{"compound": "monoclinic AcBe2O5Sm", "space_group": "C2", "method": "HSE06 hybrid DFT", "remark": "4f levels left out", "calculated energy gap [eV]": 5.36}
{"compound": "rhombohedral Al3La2O5Si3Th2", "space_group": "R-3m", "method": "r²SCAN, with independent particles", "extinction coefficient k of the film at 365 nm": 1.99, "365 nm refractive index (RI) of the film": 3.07}
{"compound": "rhombohedral SbTe4", "space_group": "R-3m", "system": "(12-35) facet", "method": "r²SCAN+rVV10", "work function Φ [eV]": 4.57}
{"compound": "Chevrel-phase Mo6S8Th", "method": "r2SCAN meta-GGA", "D_calc [g/cm³]": 6.42, "decomposition energy ΔEd (compound minus competing phases) [meV per atom]": -29, "cohesive energy [eV per atom]": 5.33}